DFT results

Formula; Space group; System; experiment; Theory; Remark; Calculated band gap [eV]
RhPt₂; I4₁/amd; -; -; DFT (r2SCAN); -; 0.00
MoIr; -; (110)-oriented film, film thickness ~10 Å, {100}-oriented with respect to the parent cubic axes, Cu in place of the outermost Ir; -; vdW-DF-cx; -; 0.00
ZnSe (zinc selenide); C2; -; ZnSe (F-43m): band gap 2.6 eV (0 K); PBEsol0; -; 2.01
Cu₂CdGeS₂Se₂; Fmm2; -; -; hybrid DFT (HSE06); -; 1.30
ordered Mg₀.₅Hg₀.₅S (010) surface; Cm; d_slab = 7.6 Å; -; hybrid DFT (HSE06); -; 2.62
Na₃Sr₃Sb₂Bi (101̄0) surface; P6̄2m; d_slab = 7.1 Å; -; DFT-PBEsol; -; 0.29
TeO₂ (tellurium dioxide); Ima2; (100) face, d_slab = 10.4 Å; bulk TeO2 (amorphous): optical gap 3.79 eV (bulk glass); HISS; doubtful: the cells may differ in a second way, such as a distortion that only some of them made, so their differences needn't come from the stated change; 4.22
NiAg₃Al; Cm; -; -; WC; -; 0.00
Ti₁₂Cu₃Ni; I4/mmm; -; -; hybrid DFT (HSE06); -; 0.00
InGa₂As₃ (100) surface; C2; d_slab = 18.4 Å; -; hybrid DFT (HSE06); -; 1.27
In2MnNiO6; P21/c; (010) surface, 10.6 Å film; -; DFT (r2SCAN); -; 1.23
ordered Zr₀.₂₅Ti₀.₇₅Se₃; Cm; -; -; HSE06+D3; -; 0.78
La₄GeP₂ (110) surface; Cmcm; d_slab = 8.1 Å; -; hybrid DFT (HSE06); -; 0.00
Hf4Ti2Si3Ge; Amm2; -; -; DFT (LDA); -; 0.00
Sc₂Co₂Si; Immm; -; -; HISS; -; 0.00
Ti₂CrZn (110) surface; P4/mmm; d_slab = 8.7 Å; -; hybrid DFT (HSE06); -; 0.00
NbPt4Pd2; -; (110) film, about 11 Å thick (on the ordered crystal's own axes); -; hybrid DFT (HSE06); -; 0.00
ZrPd₄Al₃ (101̄0) surface; R3̄m; d_slab = 3.8 Å; -; hybrid DFT (HSE06); -; 0.00
rock-salt sodium hydride; -; -; -; r2SCAN+D3(BJ); -; 4.46
CaNiAl (010) surface; Pbcm; d_slab = 15.0 Å; -; vdW-DF2; -; 0.00
CaTaN₂ (112̄0) surface; R3̄m; d_slab = 9.4 Å; -; r2SCAN+SOC; -; 0.00
Cs₅CuAs₂; R3̄m; -; -; BEEF-vdW; -; 0.91
CdInPSe; R3m; (11-20) surface, 8.4 Å film; -; hybrid DFT (HSE06); -; 2.08
CdSnO₃ (cadmium metastannate); P2₁/m; (010) face, d_slab = 11.4 Å; bulk CdSnO3 (perovskite): band gap 3.0 eV; hybrid DFT (HSE06); -; 2.27